DFT results

1. Y3TlC [Pm-3m, #221], same cell size and shape as Sc3TlC: PET-OMat-S (machine-learned potential) modulus of rigidity (Hill average) 98.44 GPa, E_VRH 247.0 GPa, elastic stiffness constant C11 338.6 GPa, elastic stiffness constant C12 82.54 GPa, elastic stiffness constant C44 82.48 GPa, Hill-averaged Poisson ratio 0.255